Computed values

When F_C-C_Si in 4H-carborundum (on a hexagonal Si lattice site and a quasi-cubic C lattice site, total spin moment 0 μB in the +1 charge state and 1 μB in the 0 charge state) is calculated with HSE06 (remark: may be a broken-symmetry spin state; the carrier changes its orbital on the way; one vibration describes it poorly; such barriers missed their lab check, and real ones can be far lower), the Marcus capture barrier (hole capture at charge 0) is 0.60 eV.
We ran DD-r2SCAN on V_Ge-C_Si in zincblende SiGe (No. 216) (chemically ordered alloy, total spin moment of 0 μ_B in the 0 charge state and 1 μ_B in the -1 charge state) (remark: the same atoms are lower as another defect; the spin is unsure; may be a broken-symmetry spin state; other motions may carry the capture; the carrier changes its orbital on the way; such barriers missed their lab check, and real ones can be far lower) and found that its Marcus capture barrier (electron capture at charge 0) is 0.15 eV.